Simulation summary

When AlGa4N3As2 (P1) is calculated with PBE0, the calculated band gap is 2.4 eV. We ran HSE06 hybrid DFT on a sheet of CrSCl (P3m1) (2 layers) (remark: doubtful) and found that its ionization energy is 7.9 eV. When the (010) surface of CsCNSe (Pnma) (12.7 Å film) is calculated with HSE06 hybrid DFT, the calculated smallest direct gap is 4.736 eV. When the neutral magnesium vacancy in rhombohedral Al1 Mg2 Zn3 (R3̄m, no. 166) (vs. pure elements, 24 atoms/cell) is calculated with DFT (PBEsol), the formation energy is 1.0 eV.